DD-PBE0 on HSE06 geometries run on GaN (gallium nitride), Mn-for-Ga substitution, charge +1, spin 3/2, about Cs symmetry, nucleus: Mn with 4 N at 1.87 to 1.91 Å, part of the defect and with the most spin (remark: not checked against measurements) finished: nuclear quadrupole coupling constant of ⁵⁵Mn = 72.8 MHz